Computed values

With GGA-PBEsol, we obtain for a substitutional gallium impurity at the germanium site (GaGe) in kesterite-type Cu₂ZnGeS₄ (substituted fraction x = 1/4) a substitutional energy of -0.63 eV. Calculations on a substitutional tin impurity at the indium site (SnIn) in SrAu₂In (R3̄m) (substituted fraction x = 1/8) with GGA-PBEsol yield a substitutional energy of -0.01 eV. Calculations on a substitutional lutetium impurity at the yttrium site (LuY) in Y₂RuNi (P4/mmm) (substituted fraction x = 1/16) with r2SCAN+SOC yield a substitutional energy of -0.25 eV. Calculations on a substitutional hafnium impurity at the lutetium site (HfLu) in Lu₃Al₅O₁₂ (Ia3̄d) (substituted fraction x = 1/12) with MS2 (remark: doubtful: it includes the strain energy of another functional's geometry) yield a substitutional energy of 2.39 eV. Calculations on a substitutional mercury impurity at the silver site (HgAg) in AgS₂ (Fmmm) (substituted fraction x = 1/10) with SevenNet-l3i5 (machine-learned potential) (remark: doubtful: it includes the strain energy of another functional's geometry) yield a substitutional energy of 0.11 eV. With LDA, we obtain for a substitutional lead impurity at the gallium site (PbGa) (site 1 of 4) in Ga₆P₅Sb (Cm) (substituted fraction x = 1/18) (remark: doubtful: it includes the strain energy of another functional's geometry) a substitutional energy of 1.46 eV. With HSE06, we obtain for a substitutional tungsten impurity at the hafnium site (W_Hf) in HfZrV₄ (F4̄3m) (substituted fraction x = 1/4) a substitutional energy of -0.58 eV. With GGA-PBEsol, we obtain for a substitutional germanium impurity at the niobium site (GeNb) (12-fold site) in Nb₅Te₄ (I4/m) (substituted fraction x = 1/15) a substitutional energy of 0.59 eV. With r²SCAN, we obtain for O substituting for F (4-fold site) in Rb2KMnF6 (I4/m) (1 in 18) a substitutional energy of 2.21 eV. Calculations on a substitutional germanium impurity at the gallium site (GeGa) in BaMnGa₃ (P4/mmm) (substituted fraction x = 1/18) with GAM (remark: doubtful: it includes the strain energy of another functional's geometry) yield a substitutional energy of -0.15 eV. Calculations on a substitutional aluminum impurity at the cobalt site (AlCo) (next to 8 Co, 2 Nb and 2 W) in TiNbWCo₉ (Amm2) (substituted fraction x = 1/18) with r²SCAN yield a substitutional energy of -0.62 eV. With SevenNet-0 (machine-learned potential), we obtain for Pd substituting for Rh in La5Rh2Au (Fmmm) (1 in 8) a substitutional energy of 0.08 eV. Calculations on Sn substituting for Ge (next to 2 Ge, 2 Ni and 4 Pd) in Pd3NiGe4 (Pm) (1 in 16) with r²SCAN yield a substitutional energy of 0.11 eV. Calculations on a substitutional phosphorus impurity at the sulfur site (PS) (site 1 of 2) in In₃Se₂S₂ (R3m) (substituted fraction x = 1/8) with SG4 (remark: doubtful: it includes the strain energy of another functional's geometry) yield a substitutional energy of 0.50 eV. With GGA-PBEsol, we obtain for Zn substituting for Fe (next to 4 Fe and 4 Si) in Fe3Si (Fm-3m) (1 in 24) a substitutional energy of 1.27 eV. Calculations on a substitutional magnesium impurity at the titanium site (MgTi) in TiRh₇ (Fm3̄m) (substituted fraction x = 1/4) with HSE06 (remark: doubtful) yield a substitutional energy of 1.34 eV. Calculations on Ge substituting for C in Ni3ZnC (Pm-3m) (1 in 8) with GGA-PBEsol (remark: doubtful: the cell isn't fully relaxed) yield a substitutional energy of 1.39 eV. Calculations on a substitutional antimony impurity at the tellurium site (SbTe) (site 3 of 7) in CdHg₄Zn₂Te₇ (Imm2) (substituted fraction x = 1/14) with GGA-PBEsol yield a substitutional energy of 1.10 eV. With optPBE-vdW, we obtain for a substitutional gold impurity at the rhodium site (AuRh) in Mg₂NbRh₄In (P4/mmm) (substituted fraction x = 1/16) (remark: doubtful: it includes the strain energy of another functional's geometry) a substitutional energy of 1.14 eV. Calculations on In substituting for Rh in VRh (P4/mmm) (1 in 16) with GGA-PBEsol yield a substitutional energy of 0.95 eV. With r²SCAN, we obtain for a substitutional gold impurity at the silver site (AuAg) in AgGaTe₂ (I4̄2d) (substituted fraction x = 1/8) a substitutional energy of 0.32 eV. Calculations on a substitutional gallium impurity at the cadmium site (GaCd) in Rb₂SrCdAs₂ (P4̄m2) (substituted fraction x = 1/4) with r²SCAN yield a substitutional energy of 0.83 eV. Calculations on Hf substituting for Sc (site 2 of 3) in LaSc3Zn4 (P4/mmm) (1 in 12) with HSE06 (remark: doubtful: it includes the strain energy of another functional's geometry) yield a substitutional energy of 0.91 eV. With r²SCAN, we obtain for a substitutional chlorine impurity at the tellurium site (ClTe) in Bi₂O₂Te (I4/mmm) (substituted fraction x = 1/5) (remark: doubtful: it includes the strain energy of another functional's geometry) a substitutional energy of -1.05 eV.